First-principles data

Formula; Symmetry; System; Method; Remark; Result
V4B11; Cmmm; no spin; r²SCAN; -; ΔHf -0.51 eV/atom
CoNi2Rh2IrPt4; No. 99; -; PBEsol; -; "density ρ 16.88 g/cm^3; decomposition energy (negative if stable) 3 meV/atom; D(EF) 1.25 per eV per atom"
CsLa3Ni8Ge8; No. 123; -; r²SCAN; -; V/N 19.0 Å³/atom
RhAuAl2; No. 67; -; r²SCAN; -; ΔHf -0.76 eV/atom
ordered Ga0.5Al1.5O3; No. 146; -; r²SCAN; -; compression modulus 251 GPa
YNiAl4; No. 63; -; r²SCAN; -; compression modulus 100 GPa
Ni3ZnN (100); No. 221; -; r²SCAN; -; r2SCAN energy change on adsorption of CO2 without dissociation -0.66 eV
Li2CdSnSe4; I-42m; -; r2SCAN+rVV10; -; net magnetization 0.00 Bohr magnetons per atom
Ni6Cr2O9; P-31m; -; HSE06; -; "maximum magnetic moment on an individual atom 2.52 μB; Js 0.00 T; energy of the lowest non-ferromagnetic order relative to the ferromagnetic state -41 meV per magnetic atom"
Mg6Cd23SnSe30; No. 1; -; HSEsol; -; "calculated energy gap including spin-orbit interaction 0.94 eV; density ρ 5.21 g/cm^3; decomposition energy (negative if stable) 25 meV/atom"
Zr3RuOs2B3 (211); No. 51; -; r²SCAN; -; WF 4.10 eV
Fe2Pt3Al; No. 164; -; r²SCAN; -; "density ρ 14.12 g/cm^3; decomposition energy (negative if stable) 106 meV/atom; energy of cohesion 5.49 eV/atom; D(EF) 0.29 per eV per atom"
BaLaW2ON5; Cm; (001) surface; r²SCAN; may be polar; surface energy γ 1.70 J/m^2
Y3Pd8Si8; No. 123; -; r²SCAN; -; "density ρ 6.66 g/cm^3; decomposition energy (negative if stable) 80 meV/atom; energy of cohesion 5.14 eV/atom; D(EF) 0.51 per eV per atom"
SrIrZn; Cmcm; -; r²SCAN; -; compression modulus 87 GPa
AlSb (aluminium antimonide); No. 136; -; r²SCAN; -; net magnetization 0.00 Bohr magnetons per atom
Al6Ge5 (21-31); No. 167; -; r²SCAN; -; surface energy γ 0.84 J/m^2
ZnInAlSnN4; No. 4; -; r2SCAN+rVV10; -; "density ρ 6.11 g/cm^3; decomposition energy (negative if stable) 11 meV/atom; energy of cohesion 4.36 eV/atom"
CsNaLiAlO3; Cc; F on O's site; the study of a defect in HSE06 (on r2SCAN's structures); -; "donor level below the CBM (HSE06) 0.08 eV; deepest defect level from the nearest band edge (HSE06) 0.08 eV"
Ti4Ni3Pd9; No. 38; -; r²SCAN; -; ΔHf -0.58 eV/atom
BaSr2(O2)3; No. 2; -; derived from HSE06, and from the study of self-trapping (r2SCAN, with the carrier's self-interaction removed), with any spin-orbit correction; -; calculated band gap (including any spin-orbit correction) minus the self-trapped hole level depth 1.99 eV
Ta3Mo2Si2N8; P63/mmc; -; r²SCAN; -; net magnetization 0.00 Bohr magnetons per atom
YCu2ScO4; No. 166; -; r2SCAN, over all directions; -; me* 0.85 mₑ
BeAu2O4; I41/amd; -; r2SCAN+rVV10; -; "density ρ 9.32 g/cm^3; decomposition energy (negative if stable) 177 meV/atom; energy of cohesion 4.09 eV/atom"
C (carbon); No. 71; -; DD-r2SCANH; -; difference between the lowest direct and fundamental band gaps (E_dir − Eg) in DD-r2SCANH 0.20 eV
Hf3InPbB2N; No. 160; -; r²SCAN; -; "shear modulus of elasticity 84 GPa; elastic modulus 203 GPa"
VGa2Al; No. 119; -; r2SCAN+rVV10; -; net magnetization 0.00 Bohr magnetons per atom
Ba3O2(O2); No. 139; -; r²SCAN; -; ΔHf -2.44 eV/atom
In2SeS2; No. 8; -; r²SCAN; -; ΔHf -0.71 eV/atom
Nb2MnAl3; No. 194; -; r²SCAN; -; "shear modulus of elasticity 107 GPa; elastic modulus 259 GPa"
Zr7Nb2N10 (0001); No. 194; -; PBEsol; -; surface energy γ 0.13 J/m^2
ThCr4C4; No. 87; -; r²SCAN; -; "shear modulus of elasticity 108 GPa; elastic modulus 270 GPa"